DFT results

Cd3O6Pu (space group P-1) by r2SCAN+U => Cd 4d orbital occupancy per atom 9.9, occupied Cd 4d band centre relative to the VBM -6.75 eV, Pu 6d orbital occupancy per atom 1.7, occupied Pu 6d band centre relative to the VBM -3.79 eV, Pu 5f orbital occupancy per atom 4.7, occupied Pu 5f band centre relative to the VBM -1.89 eV
Bi4In (space group C2/m) by r2SCAN+rVV10 => In 5s orbital occupancy per atom 1.4, centroid of the occupied In 5s PDOS (EF = 0) -4.82 eV, In 5p orbital occupancy per atom 1.7, Bi 6s orbital occupancy per atom 1.9, centroid of the occupied Bi 6s PDOS (EF = 0) -10.88 eV, Bi 6p orbital occupancy per atom 3.1
CaGeI6Rb2 (space group Fm-3m) by r2SCAN+rVV10 => Rb 4p orbital occupancy per atom 6.0, occupied Rb 4p band centre relative to the VBM -10.42 eV, Ge 4s orbital occupancy per atom 2.0, occupied Ge 4s band centre relative to the VBM -6.00 eV, Ge 4p orbital occupancy per atom 1.8, I 5p orbital occupancy per atom 5.5
AuGaLa4N (space group Cmcm) by r2SCAN => Ga 4s orbital occupancy per atom 1.2, centroid of the occupied Ga 4s PDOS (EF = 0) -5.69 eV, Ga 4p orbital occupancy per atom 2.2, centroid of the occupied Ga 4p PDOS (EF = 0) -1.00 eV, N 2p orbital occupancy per atom 3.9, centroid of the occupied N 2p PDOS (EF = 0) -2.92 eV